First-principles data

| Crystal | Symmetry | System | Method | Remark | Result |
|---|---|---|---|---|---|
| HfZrO$_{4}$ | Pc | Sb$_{Hf}$ center, spin-polarized, total moment 0 μB at charge state +1 and 1 μB at charge state 0 | r2SCAN meta-GGA | one charge is never the lowest (negative U); this method missed its lab check | (+/0) CTL above the VBM 2.77 eV; (+/0) CTL below the CBM 1.70 eV |
| alpha-TeO$_{2}$ | - | Ca$_{Te}$ center | HSE06 hybrid DFT | the host's gap may be too narrow | (0/2-) CTL above the VBM 1.20 eV; (0/2-) CTL below the CBM 3.00 eV |
| γ-InSe | R3m | interstitial Li | r²SCAN+rVV10 with HSE06 band edges + a hydrogenic model with r²SCAN's band mass | a lower state may be missing | (+/0) CTL above the VBM 1.14 eV; (+/0) CTL below the CBM 0.02 eV |
| Rh interstitial in a-HfAl$_{2}$O$_{5}$ | - | average of the lowest-energy sites of the cells | r²SCAN+rVV10 on r²SCAN geometries | not checked against measurements; a learned potential made the glass | (3+/2+) CTL above the VBM 1.17 eV; (2+/+) CTL above the VBM 1.62 eV; (+/0) CTL above the VBM 2.81 eV; (0/-) CTL above the VBM 3.10 eV |
| InGaZnO$_{4}$ | P2/m | Zn$_{Ga}$-V$_{Ga}$ complex, ordered cations, spin moment of 2 μB in the 0 charge state and 1 μB in the -1 charge state | HSE06 hybrid DFT | - | (0/-) CTL above the VBM 1.60 eV; (0/-) CTL below the CBM 1.42 eV |
| InAl$_{7}$N$_{8}$ | Cm | Ba$_{Al}$ center, ordered-alloy cell, site 2a, N coordination number 4, mean interatomic distance to these N atoms 1.91 Å | DD-RSH-CAM | this method missed its lab check | (0/-) CTL above the VBM 1.97 eV; (0/-) CTL below the CBM 3.25 eV |
| amorphous indium zinc oxide (In:Zn = 1:2 in atomic ratio) with interstitial oxygen | - | at a site where it rests at charge 0 as a peroxide ion, with O bonded to Zn at 1.97 Å, Zn at 2.08 Å, and O bonded to In at 2.13 Å, In at 2.23 Å, Zn at 2.42 Å | HSE06 hybrid DFT | a learned potential made the glass; not checked against measurements, and a related check on crystals missed; one site in one model; includes a lasting rearrangement of the glass | (0/2-) CTL above the VBM 1.49 eV |
| zircon-type HfSiO$_{4}$ | - | Na$_{Si}$ center | G0W0@r²SCAN + r²SCAN relaxation energies | the host's gap may be too narrow; the carriers probably lie mostly on the host's atoms; not converged with the cell's size; not checked against measurements | (3+/2+) CTL above the VBM 1.64 eV; (2+/+) CTL above the VBM 1.20 eV; (+/0) CTL above the VBM 2.37 eV |
| tetragonal rutile SnO$_{2}$ | - | Bi$_{Sn}$ center, spin-polarized, total moment 0 μB at charge state +1 and 1 μB at charge state 0 | r2SCAN meta-GGA | this method missed its lab check | (+/0) CTL above the VBM 1.49 eV; (+/0) CTL below the CBM 0.29 eV |
| GaAs | - | O$_{As}$-V$_{As}$ complex, spin-polarized, total moment 0 μB at charge state 0 and 1 μB at charge state -1 | HISS | one charge is never the lowest (negative U); the same atoms are lower as another defect; this method missed its lab check | (0/-) CTL above the VBM 1.45 eV; (0/-) CTL below the CBM 0.27 eV |
| YAG (Y$_{3}$Al$_{5}$O$_{12}$) | - | Nb$_{Al}$ center, Wyckoff 16a site, 6-fold coordinated by O, mean neighbour distance 1.92 Å | HSE06 hybrid DFT | less sure for a partly filled d or f shell; the host's gap may be too narrow | (2+/+) CTL above the VBM 3.75 eV; (2+/+) CTL below the CBM 2.53 eV; (+/0) CTL above the VBM 4.79 eV; (+/0) CTL below the CBM 1.50 eV; (0/-) CTL above the VBM 5.75 eV; (0/-) CTL below the CBM 0.54 eV |
| wurtzite BeO | P6$_{3}$mc | Li$_{Be}$-Li$_{Be}$ complex, lowest-energy configuration for each charge state | HSE06 hybrid DFT | not checked against measurements | (+/0) CTL above the VBM 0.25 eV; rate of change with pressure of E$_{T}$ − E$_{V}$ for the (+1/0) level -4 meV/GPa; pressure derivative of the (+1/0) level depth below the conduction-band minimum 54 meV/GPa |
| cubic BAs | - | Ti$_{B}$ center, total spin moment of 0 μB in the +1 charge state and 1 μB in the 0 charge state, with a metastable structure in the +1 charge state | DD-r²SCAN | - | (+/0) CTL above the VBM 0.36 eV; (+/0) CTL below the CBM 1.52 eV |
| Ga$_{3}$AlP$_{4}$ | P$\bar{4}$3m | Ce$_{Ga}$ center, alloy with an ordered atomic arrangement | r²SCAN with HSE06 band edges | less sure for a partly filled d or f shell; not checked against measurements | (+/0) CTL above the VBM 0.45 eV; (+/0) CTL below the CBM 1.84 eV |
| α-Bi$_{2}$Te$_{3}$ | - | Zn$_{i}$ center | r²SCAN+rVV10 with HSE06 band edges + a hydrogenic model with r²SCAN's band mass | a lower state may be missing; spin-orbit coupling matters here, and is left out; this method missed its lab check | (2+/+) CTL above the VBM 0.84 eV; (2+/+) CTL below the CBM 0.00 eV; (+/0) CTL above the VBM 0.84 eV; (+/0) CTL below the CBM 0.00 eV |
| zinc-blende SiGe | F-43m | Ir on Si's site, an ordered alloy, net spin 1 μB at charge 0 and 0 μB at charge -1 | DD-r²SCAN | the same atoms are lower as another defect; the spin is unsure | (0/-) CTL above the VBM 0.86 eV; (0/-) CTL below the CBM 0.23 eV |
| Si | - | Sb$_{Si}$-N$_{i}$ complex, lowest-energy configuration for each charge state | r2SCAN meta-GGA | - | (+/0) CTL above the VBM 0.19 eV; rate of change with pressure of E$_{T}$ − E$_{V}$ for the (+1/0) level 9 meV/GPa; pressure derivative of the (+1/0) level depth below the conduction-band minimum -27 meV/GPa |
| 4H-SiC | - | B$_{C}$-V$_{C}$ complex, both defects at cubic (k) sites of the C sublattice, net magnetic moment 0 μB when the charge is +1 and 1 μB when it is 0 | DD-r²SCAN | - | (+/0) CTL above the VBM 2.04 eV; (+/0) CTL below the CBM 1.46 eV |
| B-Nb2O5 | C2/c | Zr on Nb's site | HSE06 hybrid DFT | less sure for a partly filled d or f shell; the host's gap is unsure | (+/-) CTL above the VBM 1.09 eV; (+/-) CTL below the CBM 2.99 eV |
| an extra Ge atom in silicon-rich hydrogenated amorphous silicon nitride (SiN:H) with 13% H | - | mean over cells' lowest sites | HSE06 on r²SCAN geometries | not checked against measurements; the glass is a bond-switching model | (2+/0) CTL above the VBM 0.49 eV |
| ScAl$_{7}$N$_{8}$ | Cm | Au$_{Sc}$ center, alloy with an ordered atomic arrangement | HSE06 hybrid DFT | spin-orbit coupling matters here, and is left out; less sure for a partly filled d or f shell; a charge may not be stable; the carriers may be the host's own; the host's gap may be too narrow | (2+/+) CTL above the VBM 0.25 eV; (2+/+) CTL below the CBM 5.09 eV |
| interstitial Fe solute atom in hydrogen-containing amorphous silicon nitride (SiN:H, 20% H) | - | average of the lowest-energy sites of the cells | HSE06 on r²SCAN geometries | not checked against measurements; the glass is a bond-switching model; the guest binds to a flaw of the glass in some cells | (2+/0) CTL above the VBM 2.09 eV |
| In$_{3}$AlAs$_{4}$ | P$\bar{4}$3m | Au$_{Al}$ center, alloy with an ordered atomic arrangement | HSE06 hybrid DFT | spin-orbit coupling matters here, and is left out; less sure for a partly filled d or f shell; a charge may not be stable | (-/2-) CTL above the VBM 0.79 eV; (-/2-) CTL below the CBM 0.25 eV |
| InP | - | Na$_{In}$ center, spin-polarized, total moment 1 μB at charge state -1 and 0 μB at charge state -2 | HISS | this method missed its lab check | (-/2-) CTL above the VBM 0.71 eV; (-/2-) CTL below the CBM 1.02 eV |
| CaF$_{2}$ | Fm$\bar{3}$m | Be$_{Ca}$ center | DD-RSH-CAM | a charge may not be stable; the host's gap may be too wide | (2-/3-) CTL above the VBM 12.92 eV; (2-/3-) CTL below the CBM 0.42 eV; (3-/4-) CTL above the VBM 12.95 eV; (3-/4-) CTL below the CBM 0.39 eV |
| rhombohedral BaTiO$_{3}$ | R3m | Mo$_{i}$ center | r²SCAN with HSE06 band edges | a lower state may be missing; less sure for a partly filled d or f shell; the host's gap is unsure | (2+/+) CTL above the VBM 2.98 eV; (2+/+) CTL below the CBM 0.98 eV; (+/0) CTL above the VBM 3.73 eV; (+/0) CTL below the CBM 0.23 eV |
| cubic Y$_{2}$O$_{3}$ | - | O$_{i}$ center, spin-polarized, total moment 0 μB at charge state +2 and 1 μB at charge state +1 | HSE06 hybrid DFT | the host itself traps this carrier about as well | (2+/+) CTL above the VBM 0.50 eV; (2+/+) CTL below the CBM 5.16 eV |
| wurtzite AlN | P63mc | Ca on Al's site next to a vacancy of N, in its lowest form at each charge | r2SCAN meta-GGA | not checked against measurements | (+/0) CTL above the VBM 1.26 eV; rate of change with pressure of E$_{T}$ − E$_{V}$ for the (+1/0) level -16 meV/GPa; pressure derivative of the (+1/0) level depth below the conduction-band minimum 58 meV/GPa |
| zinc blende AlP | - | Pt$_{i}$ center | G0W0@r²SCAN + r²SCAN relaxation energies | a lower state may be missing; spin-orbit coupling matters here, and is left out; less sure for a partly filled d or f shell; a charge may not be stable; not converged with the cell's size; not checked against measurements | (2+/+) CTL above the VBM 0.26 eV |
| low quartz (SiO$_{2}$) | - | F$_{O}$-V$_{O}$ complex, total spin moment of 0 μB in the +3 charge state and 1 μB in the +2 charge state, with a metastable structure in the +3 charge state | HSE06 hybrid DFT | one charge is never the lowest (negative U); the pair isn't bound at some charges; an unsure charge correction | (3+/2+) CTL above the VBM 1.01 eV; (3+/2+) CTL below the CBM 6.82 eV |
| MgZn$_{3}$Se$_{4}$ | P$\bar{4}$3m | Br$_{Se}$ center, alloy with an ordered atomic arrangement | r²SCAN with HSE06 band edges + a hydrogenic model with r²SCAN's band mass | the host's gap may be too narrow; this method missed its lab check | (+/0) CTL above the VBM 2.61 eV; (+/0) CTL below the CBM 0.03 eV |
| β-Ga2O3 | C2/m | Mg on Ga's site next to Sn on Ga's site, in its lowest form at each charge | DD-r²SCAN | not checked against measurements | (+/0) CTL above the VBM 1.26 eV; rate of change with pressure of E$_{T}$ − E$_{V}$ for the (+1/0) level -8 meV/GPa; pressure derivative of the (+1/0) level depth below the conduction-band minimum 53 meV/GPa |